Calculated properties

the arsenic impurity occupying silicon site 2 in plane 4, surrounded by 4 Si, at an amorphous Co₀.₅₀Si₀.₅₀ contact on silicon (sample 2) was studied in a tunnelling model on HSE06 + SOC, where its log10(ρc [Ω·cm²]) equals -9.40.